[r2SCAN] Ni₄Pd₂RuFeB₄ (space group Amm2, No. 38): formation energy per atom = -0.1 eV/atom
[TM] Ni2In3 (space group P-3m1), Y substituting for In (6-fold site), 16.7% Y: average DOS within approximately ±0.4 eV of the Fermi level = 0.419 states/eV per atom
[HSE06] CsCNSe (space group Pnma, No. 62): calculated E_g^dir = 4.833 eV
[r2SCAN] CaY2AlO (space group P4/mmm): average DOS within approximately ±0.4 eV of the Fermi level = 0.423 states/eV per atom
[SCAN+rVV10] Y₆P₅As (space group C2/m, No. 12), neutral point defect V_P (site 1 of 3), 36-atom cell, from the pure elements (remark: doubtful: it includes the strain energy of another functional's geometry): formation energy E_f = 3.6 eV
[HSE06] Hf2NbMoC4 (space group R3m): calculated electronic band gap = 0.0 eV
[r²SCAN+SOC] Sr3YIr8 (space group Cm): average DOS within approximately ±0.4 eV of the Fermi level = 0.843 states/eV per atom
[BLYP] W2RuIr4Cu (space group P3m1), (11-20) surface, 4.1 Å film: average DOS within approximately ±0.2 eV of the Fermi level = 1.381 states/eV per atom